Compound	Case	Method	Remark	ΔZPE of the permeation activation energy, from gas-phase F₂ [eV]
one additional F atom incorporated in an amorphous WN matrix	mean over cells	r2SCAN	not checked against measurements; a cell of the glass isn't fully settled; the settled glass's own saddles weren't calculated, which makes the barrier unsure; a learned potential made the glass	0.03